DFT results

## BaSrHf2O6 (space group Pmc21)
DFT (r2SCAN) results
formation energy per atom: -3.64 eV atom⁻¹

## NiRh3AlSi3 (space group P2_1)
DFT (r2SCAN) results
formation energy per atom: -0.81 eV atom⁻¹

## GdPdIn (space group P-62m)
DFT (r2SCAN) results
formation energy per atom: -0.86 eV atom⁻¹

## Cs3TlV2O6F2 (space group P-3m1)
r²SCAN+rVV10 results
formation energy per atom: -2.53 eV atom⁻¹

## NaBaAlH6 (space group F-43m)
DFT (r2SCAN) results
formation energy per atom: -0.38 eV atom⁻¹

## MoP2O7 (space group C2)
r²SCAN+U results
formation energy per atom: -2.33 eV atom⁻¹

## Cs2NiHgH6 (space group Fm-3m)
r²SCAN+rVV10 results
formation energy per atom: -0.24 eV atom⁻¹

## Ca2Fe2O5 (space group P2_1/m)
r²SCAN+U results
formation energy per atom: -2.37 eV atom⁻¹
experimental value: Ca2Fe2O5 (Pnma): formation enthalpy = -511.3 kcal/mol (298 K)